Computed values

According to DFT-r2SCAN, the (11-20) surface of Sr3(BO3)P [P63/mmc] has an ionization potential of 3.32 eV. According to DFT-r2SCAN, the (100) surface of rock-salt CaTe [Fm-3m] has an ionization potential of 4.87 eV. According to r²SCAN+rVV10, the (1 0 0) surface of TlSeS [C2] has an ionization potential of 4.95 eV. According to DFT-r2SCAN, the (0 0 1) surface of Ca2GaGeN [P2_1/m] has an ionization potential of 2.49 eV. According to DFT-r2SCAN, the (0001) surface of SrAl2Sb2O7 [R-3] has an ionization potential of 5.14 eV. According to r²SCAN+rVV10, the (0001) surface of Ge2Sb2Se5 [P-3m1] has an ionization potential of 5.29 eV. At the r²SCAN+rVV10 level, the (1 1 1) surface of orthorhombic cadmium stannate shows an ionization potential of 6.15 eV. At the DFT-r2SCAN level, the (1 0 0) surface of magnesium metaborate (MgB2O4) [C2/c] shows an ionization potential of 7.15 eV. According to r²SCAN+rVV10, the (0 0 1) surface of AgIn3As2Se2 [P-4m2] has an ionization potential of 5.84 eV. According to DFT-r2SCAN, the (011) surface of Cu2TcI6 [P21/c] has an ionization potential of 5.78 eV. According to DFT-r2SCAN, the (11-20) surface of Ni4TiGeO8 [R3m] has an ionization potential of 5.55 eV. According to DFT-r2SCAN, the (110) surface of NaScSi2O6 [C2/c] has an ionization potential of 7.21 eV. According to DFT-r2SCAN, the (0 1 0) surface of γ-cobalt metavanadate [P-1] has an ionization potential of 6.60 eV. At the r²SCAN+rVV10 level, the (1 1 0) surface of thortveitite-type indium disilicate shows an ionization potential of 7.61 eV. At the DFT-r2SCAN level, the (1 0 0) surface of yttrium nitrate (Y(NO3)3) [P2_1/c] shows an ionization potential of 8.59 eV. At the r²SCAN+rVV10 level, the (0001) surface of barium arsenate (Ba3(AsO4)2) [R-3m] shows an ionization potential of 4.89 eV. At the DFT-r2SCAN level, the (0001) surface of ilmenite-type zinc metastannate [R-3] shows an ionization potential of 7.06 eV. According to DFT-r2SCAN, the (10-10) surface of hexagonal CsMgCl3 [P63/mmc] has an ionization potential of 6.49 eV. At the r²SCAN+rVV10 level, the (001) surface of Cd5OS4 [P21] shows an ionization potential of 6.53 eV. At the DFT-r2SCAN level, the (0 1 0) surface of β-tin tetraborate shows an ionization potential of 5.21 eV. According to DFT-r2SCAN, the (0 1 0) surface of CsLuCdTe3 [Cmcm] has an ionization potential of 2.73 eV. According to DFT-r2SCAN, the (0 1 0) surface of indium oxyhydroxide (InO(OH)) [Pmn2_1] has an ionization potential of 5.53 eV. According to r²SCAN+rVV10, the (1 1 0) surface of cadmium tin phosphide chalcopyrite has an ionization potential of 5.49 eV. At the DFT-r2SCAN level, the (130) surface of Fe4O5 [Cmcm] shows an ionization potential of 3.93 eV. At the DFT-r2SCAN level, the (0 1 0) surface of švenekite (calcium dihydrogen arsenate) shows an ionization potential of 7.66 eV. At the DFT-r2SCAN level, the (1 0 1) surface of strontium zinc oxide (SrZnO2) [Pnma] shows an ionization potential of 4.26 eV. According to r²SCAN+rVV10, the (1 0 0) surface of gamma-dicalcium silicate [Pnma] has an ionization potential of 4.54 eV. At the r²SCAN+U level, the (1 0 -1) surface of NiGeO2 [P2_1] shows an ionization potential of 5.34 eV. At the DFT-r2SCAN level, the (1 1 -1) surface of K2NaAlO3 [C2/m] shows an ionization potential of 3.51 eV. At the r²SCAN+rVV10 level, the (1 0 -1) surface of RbLiPbO3 [P2_1/m] shows an ionization potential of 2.96 eV. According to DFT-r2SCAN, the (0 0 1) surface of Hg3BeS4 [I-42m] has an ionization potential of 5.78 eV. At the r²SCAN+rVV10 level, the (001) surface of KLi2(OH)3 [P21/m] shows an ionization potential of 5.20 eV.